Simulation summary

V_O with 2 N substituting for 2 adjacent O, near the amorphous SiO2/amorphous InGaZnO4 interface, 1.3 Å into the amorphous InGaZnO4 from interface 1 by DFT-HSE06 (remark: one site in one model; a metastable level; this method missed its lab check) -> transition level above valence band of amorphous InGaZnO4 (+1/0) 1.56 eV
a-Al2O3/a-InGaZnO4 interface with a nearby oxygen vacancy, 2.0 Å into the amorphous Al2O3 from interface 1, at a site bonded to 2 Al + 1 In by TASK (remark: one site in one model; a lower structure may be missing; the same calculation in HSE06 missed its lab check) -> transition level above valence band of amorphous InGaZnO4 (+2/0) 2.13 eV
an O vacancy with 2 Y in place of 2 Hf beside it near the interface of amorphous HfO2 on amorphous InGaZnO4, 0.0 Å into the amorphous HfO2 from interface 1 by DFT-HSE06 (remark: one site in one model; a metastable level; includes a wider rearrangement of the stack; this method missed its lab check) -> transition level above valence band of amorphous InGaZnO4 (-1/-2) 2.54 eV